DFT results

Sc₄Pd₂AuGa(101̄0) surface (R3̄m), d_slab = 5.4 Å; GGA-PBEsol; near-Fermi-level density of states (DOS, window half-width ≈ 0.2 eV) 0.829 states/eV per atom
In₅P₂AsSb₂ (I4̄m2), Pb on the In site (next to 2 P and 2 Sb), 1 out of 25; r²SCAN; calculated max. energy gap near E_F 0.209 eV; calculated HOMO-LUMO energy gap ΔE_HL 0.000 eV
LuCuAl (P-62m), (10-10) surface, 12.1 Å film; PET-MAD-S 1.6 (machine-learned potential); specific surface energy 1.74 J/m^2
SrCaIr₂Si₂ (P4mm), neutral vacant Ir site, cell size N_atoms = 24; GGA-PBEsol; near-Fermi-level density of states (DOS, window half-width ≈ 0.4 eV) 0.525 states/eV per atom